- cubic ordered Hf0.75Ti0.25RhBi [P-43m, No. 215]: PET-OMat-S (machine-learned potential) volume per atom 21.8 Å3/atom